We ran LDA on Pb2TiTaO6 in P4/mmm (remark: doubtful: it includes the strain energy of another functional's geometry) and found that its formation enthalpy is -2.52 eV per atom. We ran PBE on HfTi2TaSi4 in Pmmm and found that its formation enthalpy is -0.43 eV per atom. We ran PBEsol on TiAl3 in Pmm2 and found that its formation enthalpy is -0.25 eV per atom. In experiments on TiAl3 (I4/mmm), the formation enthalpy is -34 kcal/mol. We ran r2SCAN on a nanosheet of TaMoSe2S2 and found that its formation enthalpy is -0.94 eV per atom. When TiMoS3Se in P3m1 is calculated with rev-vdW-DF2, the formation enthalpy is -1.08 eV per atom. We ran PBEsol on spinel cadmium dichromium tetraoxide in Fd-3m, cubic (ferromagnetic order) and found that its formation enthalpy is -1.77 eV per atom. We ran PBEsol on trigonal ordered Ge0.25Si0.75O2 in P3m1, trigonal and found that its formation enthalpy is -2.30 eV per atom. When orthorhombic NiPdGeSi in Pmn2_1, orthorhombic is calculated with SevenNet-0 (machine-learned potential) (remark: doubtful: it relaxed to a cell whose proportions differ from the given one's by over 8%), the formation enthalpy is -0.43 eV per atom. When orthorhombic FeNiGe2 in Pmc2_1, orthorhombic is calculated with PET-OMat-S (machine-learned potential), the formation enthalpy is -0.17 eV per atom. When Pb4SnSe5 in I4/mmm is calculated with PBE, the formation enthalpy is -0.55 eV per atom. When rhombohedral Y2ZnO4 in R3m, rhombohedral is calculated with MACE-MPA-0 (machine-learned potential), the formation enthalpy is -2.95 eV per atom. We ran PBE on ZrSi7C8 in P3m1 (remark: doubtful: it includes the strain energy of another functional's geometry) and found that its formation enthalpy is -0.17 eV per atom. When rhombohedral indium monobismuthide in R-3m, rhombohedral is calculated with r2SCAN, the formation enthalpy is 0.13 eV per atom. When orthorhombic YScBN3 in Imm2, orthorhombic is calculated with r2SCAN, the formation enthalpy is -0.98 eV per atom. When rhombohedral TaCr4C5 in R-3m, rhombohedral is calculated with PET-OMat-S (machine-learned potential), the formation enthalpy is 0.02 eV per atom. We ran PBE on monoclinic Au3InSb in P2/m, monoclinic and found that its formation enthalpy is -0.01 eV per atom.